Calculated properties

compound & space group & method & theoretical band gap [eV] \\
\hline
TiCo6Ge6 & P6/mmm & DFT-r2SCAN & 0.00 \\